V_O plus 2 N replacing 2 neighboring O, near the a-HfO2/a-In2O3 heterointerface, 2.4 Å deep in a-In2O3, measured from interface 1 / HISS (remark: one site in one model; the glass itself may hold the carrier; the defect moves or rebonds away from this site; includes a wider rearrangement of the stack; an unsure charge correction; the same calculation in HSE06 missed its lab check) / E(+5/0) − E_V, with E_V of amorphous In2O3 2.61 eV